Calculated properties

Compound & System & Method & Remark & Final-state energy with products adsorbed, relative to reactants at infinite separation [eV] \\
\hline
bare (110) face of molybdenum & reaction MoO2Cl2 → MoO2Cl* + Cl* at a full inhibitor layer of pinacolborane (bound by HBpin → BC6H12O2* + ½ H2; 2.6 per nm²), 1.54 nm² periodic slab model & r²SCAN+rVV10 & not checked against measurements; other bonds change too & -3.57 \\